Simulation summary

- Nb4S9Br8 in I4mm, tetragonal: r2SCAN+rVV10 shortest S–S distance 2.05 angstrom, Nb–S nearest-neighbor distance 2.47 angstrom, Nb–Br nearest-neighbor distance 2.49 angstrom
- K3UBr6 in P21/c, monoclinic: r2SCAN+U U–Br nearest-neighbor distance 2.92 angstrom, K–Br nearest-neighbor distance 3.20 angstrom
- Ba2Sr6Mg in P-6m2, hexagonal: DFT (r2SCAN) Sr–Mg nearest-neighbor distance 3.63 angstrom, shortest Sr–Sr distance 4.05 angstrom, shortest Ba–Ba distance 4.33 angstrom
- C9H12Cl2N4 in P-1, triclinic: r2SCAN+rVV10 H–N nearest-neighbor distance 1.02 angstrom, C–H nearest-neighbor distance 1.08 angstrom, C–N nearest-neighbor distance 1.32 angstrom, shortest C–C distance 1.39 angstrom, C–Cl nearest-neighbor distance 1.74 angstrom, H–Cl nearest-neighbor distance 2.15 angstrom
- Ag2USe3 in P21/m, monoclinic: r2SCAN+rVV10 Ag–Se nearest-neighbor distance 2.63 angstrom, U–Se nearest-neighbor distance 2.79 angstrom
- Ni7GaSb2As2 in I4/mmm, tetragonal: DFT (r2SCAN) Ni–As nearest-neighbor distance 2.30 angstrom, Ni–Ga nearest-neighbor distance 2.51 angstrom, shortest Ni–Ni distance 2.51 angstrom, Ni–Sb nearest-neighbor distance 2.58 angstrom
- TiNbAl6 in P4/mmm, tetragonal: DFT (r2SCAN) shortest Al–Al distance 2.70 angstrom, Nb–Al nearest-neighbor distance 2.70 angstrom, Ti–Al nearest-neighbor distance 2.70 angstrom
- Ba2Ag3InAl4 in P-4m2: DFT (r2SCAN) Ag–Al nearest-neighbor distance 2.69 angstrom, In–Al nearest-neighbor distance 2.79 angstrom, Ba–Al nearest-neighbor distance 3.52 angstrom
- AgZr2(PO4)3 in R-3c: DFT (r2SCAN) P–O nearest-neighbor distance 1.53 angstrom, Zr–O nearest-neighbor distance 2.05 angstrom, Ag–O nearest-neighbor distance 2.58 angstrom
- Nb2Mo4Si5 in Ibam: DFT (r2SCAN) Mo–Si nearest-neighbor distance 2.41 angstrom, shortest Si–Si distance 2.41 angstrom, Nb–Si nearest-neighbor distance 2.66 angstrom
- ordered Ba1.5Sr0.5Sn in Ibam, orthorhombic: DFT (r2SCAN) Sr–Sn nearest-neighbor distance 3.41 angstrom, Ba–Sn nearest-neighbor distance 3.44 angstrom
- Rh6SiB3 in P21/m: DFT (r2SCAN) Rh–B nearest-neighbor distance 2.04 angstrom, Rh–Si nearest-neighbor distance 2.38 angstrom